compound  space group  system  method  remark  result
amorphous In-Zn-O with In:Zn = 1:2  -  Zn atom (bonded to 4 O; 3.52 Å from the defect) at interstitial H (charge -1; as H on metal; nearest metals Zn at 1.6 Å, In at 1.8 Å, Zn at 2.4 Å, Zn at 2.9 Å and Zn at 3.1 Å)  r²SCAN  such values missed their lab check; a learned potential made the glass; usually not the lowest form at this charge  ⁶⁷Zn NQCC (C_Q) 23.1 MHz; asymmetry parameter η of the electric field gradient tensor 0.62
(110) facet of NiF2  -  reaction Ni(py)* + 2 F* → Ni vacancy + NiF2(py)(g) (py = pyridine) at a top Ni atom (originally bonded to 5 F), 1.20 nm² surface cell  rev-vdW-DF2//r2SCAN+rVV10  not checked against measurements  energy required for desorption of the etch product 4.67 eV
Ti(CH3)Cl3 on Si/Ti-terminated Ti5Si3(0001)  -  -  rev-vdW-DF2  the program warned about an electronic state; some starts fell apart, so it may be short-lived  change in zero-point energy upon adsorption 0.06 eV; net atoms-in-molecules (AIM) charge of the adsorbate -0.64 e; Δφ on adsorption at 1.44 nm² per adsorbate 0.26 eV; highest-frequency harmonic mode of the adsorbate 3028 cm-1
thermal ALD of Mo on Mo(110) from Mo(C6H6)2, then NH3, then H2  -  doses: 10 Pa for 2 s then 100 Pa for 10 s then 100 Pa for 10 s, with 5 s purges  a mean-field microkinetic model on RPBE//rev-vdW-DF2 (worse than guessing on published processes)  this model missed its lab check; the model has no sink for the precursor's carbon, so any that stays limits growth; self-limited growth, with solid Mo2C favoured; the precursor alone deposits more if its residues can form a compound; growth that counts as self-limited may still rise with the dose  net Mo deposition per ALD cycle at 400 °C 4.3 atoms/nm²
cubic ordered Ga0.875Al0.125As  F-43m  Cd substituting for Ga, ordered alloy, 24g site with 4-fold As coordination, mean distance 2.46 Å, atoms exchanged with the pure elemental phases  HSE06  not checked against measurements  formation energy ΔEf with the Fermi level at the center of the bandgap 1.00 eV; most stable charge state with the Fermi level at midgap -1 e; formation energy in the -1 charge state with the Fermi level at the valence band maximum 1.74 eV
Si(100)-(2×1), with one H on each dimer atom  -  adsorbed product of the step Si-H* + Ni(iPr-amd)2 → Si-Ni(iPr-amd)* + HiPr-amd (iPr-amd = N,N'-diisopropylacetamidinato), coverage 0.85 per nm²  r2SCAN on r2SCAN+rVV10 geometries  the product may have lower forms  vacuum level (VL) shift due to the adsorbate, referenced to the adsorbate-free surface -1.00 eV
monoclinic HfO2  P21/c  S on O's site next to Y on Hf's site, charge +1, on the O site with 3 Hf at 2.04 to 2.14 Å  r²SCAN  -  average net Bader charge of 2 oxygen atoms at a distance of 3.2 Å from the defect centre -1.32 e; Bader charge on a single O atom at 3.3 Å from the defect centre, the lower of 2 distinct values there -1.37 e; q_Bader(O) for one atom 3.3 Å from the defect center (higher of 2 distinct values at this distance) -1.31 e; net Bader charge of one hafnium atom located 3.4 Å from the centre of the defect 2.61 e; net Bader charge of one oxygen atom located 3.4 Å from the centre of the defect -1.28 e; Bader charge on a single O atom at 3.7 Å from the defect centre, the lower of 2 distinct values there -1.35 e
Pt(111)/wz-Al0.67Sc0.33N(0001)/Pt(111) heterostructure under short-circuit conditions  -  8 cation planes thick, ordered alloy with zigzag chains of the rarer cation, fcc Pt strained to fit the film, single domain, with 1/3 O added for each outermost cation at its top interface, polarized toward the top interface  PBEsol on r2SCAN+rVV10 geometries  not checked against measurements; an interface reacted  out-of-plane electric field E_film (negative if opposed to the polarization P) -3.6 MV/cm
(100)-oriented Si0.5Ge0.5 in the 2×1 dimer reconstruction with one chemisorbed Cl at every dimer atom  -  surface Ge atom (bonded to 3 Ge, and to O of the adsorbate; 3.3 Å below the adsorbate-free surface's top heavy atom) beside reacted O3 (split into 2 × O (on Si) and O (on Ge and Si)), areal coverage of 0.82 per square nanometer  r2SCAN+rVV10  one random arrangement of the alloy; other products may be lower  minimum Ge–Ge bond length 2.40 Å; length of the longest germanium–germanium bond 2.43 Å; Ge(surface)-O(adsorbate) bond distance 1.79 Å
reaction Al(N(CH3)2)2(iPr-amd)* → Al(N(CH3)2)2* + iPr-amd* on Al-terminated NiAl(100)  -  iPr-amd: N,N'-diisopropylacetamidinate  optB88-vdW//rev-vdW-DF2  this method puts whole depositions too far uphill  reaction energy for separately adsorbed reactants and products -0.91 eV
elementary step Hf(N(CH3)2)4(NH2)* → Hf(N(CH3)2)4* + NH2* on the Hf/N-terminated HfN(100) surface  -  -  RPBE//rev-vdW-DF2  this method puts whole depositions too far uphill  reaction energy for separately adsorbed reactants and products 0.45 eV
F-decorated O vacancy near the interface of amorphous La2O3 on amorphous SiO2  -  z = 1.8 Å into amorphous La2O3, with z = 0 at interface 1  HISS  one site in one model; a nearby site is lower; a lower state of another sort isn't counted; includes a wider rearrangement of the stack; not checked against measurements  binding energy Eb referenced to an isolated F atom, positive for a bound state, with the defect charge unchanged at +1 7.46 eV